According to PET-MAD-S 1.6 (machine-learned potential), FrRbK2OI2 (space group I4mm, no. 107) has a cell volume per atom of 41 Å^3/atom.
At the SevenNet-l3i5 (machine-learned potential) level, NbRh2Hg (space group I4/mmm, no. 139) (+2% biaxial strain in the (001) plane, other dimensions held) (remark: doubtful: it relaxed to a cell whose proportions differ from the given one's by over 8%; without LO-TO splitting) shows a highest Γ-point phonon frequency of 146 1/cm.
According to LDA, TiNbCu (space group P4/nmm, no. 129) (remark: doubtful: it includes the strain energy of another functional's geometry) has a formation energy from the elements of -0.1 eV per atom.
At the PBEsol level, ErTeF (space group P4/nmm, no. 129) shows a density ρ of 8.710 g/cm3, an average nearest-neighbor distance ⟨d_NN⟩ of 2.667 Å, a unit cell dimension a of 3.975 Å, a cell length c of 7.575 Å and an avg. NN distance at the Te site (13 neighbors) of 3.337 Å.
At the r²SCAN level, CsMg4PAs2 (space group P4/mmm, no. 123) (at 3 GPa) (remark: without LO-TO splitting) shows a highest Γ-point phonon frequency of 340 1/cm.
According to PBEsol, BeHgS2 (space group Cm, no. 8) (+0.75% biaxial strain in the (001) plane) has a softest optical mode frequency at q = 0 (negative if unstable) of 25.10 1/cm.
According to MS-B86bl, NbMn4Al (space group F-43m, no. 216) (remark: doubtful) has a formation energy from the elements of -0.1 eV per atom.
At the PET-OMat-S (machine-learned potential) level, IrAgCu2Al4 (space group Cmm2) shows a bulk modulus of 134 GPa.